First-principles data

Calculations on Nd1 O8 Sc3 (Cm, no. 8) with SevenNet-0 (machine-learned potential) yield a v_t (polycrystal) of 2.915 km/s and a θ_D from the mean sound velocity of 427.9 K. With PET-OMat-S (machine-learned potential), we obtain for Nb4MnRuIr6 (C2/m) a v_t (polycrystal) of 2.845 km/s and a θ_D from the mean sound velocity of 380.7 K. Calculations on Co1 Si2 W1 Zr1 (I-4m2, no. 119) with PBEsol yield a v_t (polycrystal) of 2.471 km/s and a θ_D from the mean sound velocity of 337.1 K. With MACE-MPA-0 (machine-learned potential), we obtain for C8 Nb1 Ti4 V1 W2 (C2/m, no. 12) a v_t (polycrystal) of 4.771 km/s and a θ_D from the mean sound velocity of 727.4 K. Calculations on Cu2 Li1 S2 Se2 Ta1 (P2, no. 3) with SevenNet-0 (machine-learned potential) yield a v_t (polycrystal) of 1.573 km/s and a θ_D from the mean sound velocity of 179.4 K. With PET-OMat-S (machine-learned potential), we obtain for La4 Ni2 Pd1 Pt1 (Pmm2, no. 25) a v_t (polycrystal) of 1.227 km/s and a θ_D from the mean sound velocity of 142.8 K. With PBEsol, we obtain for C3 N6 Sc1 Y1 (Cm, no. 8) a v_t (polycrystal) of 3.869 km/s and a θ_D from the mean sound velocity of 569.2 K. With PBEsol, we obtain for ordered Sr2Al2.5Ga0.5 (Amm2, no. 38) a v_t (polycrystal) of 2.693 km/s and a θ_D from the mean sound velocity of 289.5 K. Calculations on Co10 Ni5 Pt1 (Immm, no. 71) with MACE-MPA-0 (machine-learned potential) yield a v_t (polycrystal) of 3.377 km/s and a θ_D from the mean sound velocity of 499.2 K. With PET-OMat-S (machine-learned potential), we obtain for Ag1 Co4 Nb1 Ti2 (P2/m, no. 10) a v_t (polycrystal) of 2.473 km/s and a θ_D from the mean sound velocity of 347.8 K. Calculations on Mo4 Ni3 Rh1 Ti8 (Pm-3m, no. 221) with PET-OMat-S (machine-learned potential) yield a v_t (polycrystal) of 3.090 km/s and a θ_D from the mean sound velocity of 420.3 K. With PBEsol, we obtain for Co3 Fe1 Pd2 (P-3m1, no. 164) a v_t (polycrystal) of 2.583 km/s and a θ_D from the mean sound velocity of 376.1 K. Calculations on Nb4 Ni1 Pt3 Si8 (I-42m, no. 121) with PET-OMat-S (machine-learned potential) yield a v_t (polycrystal) of 2.976 km/s and a θ_D from the mean sound velocity of 399.3 K. With PET-OMat-S (machine-learned potential), we obtain for Ge2 Pd2 Pt1 Si1 Ti3 (Amm2, no. 38) a v_t (polycrystal) of 2.727 km/s and a θ_D from the mean sound velocity of 364.5 K. With PBEsol, we obtain for Fe3 Pd5 (P4/mmm, no. 123) a v_t (polycrystal) of 2.774 km/s and a θ_D from the mean sound velocity of 387.5 K. With SevenNet-0 (machine-learned potential), we obtain for Cd3 Mg4 Mn1 S4 Te4 (Cm, no. 8) a v_t (polycrystal) of 1.774 km/s and a θ_D from the mean sound velocity of 193.8 K.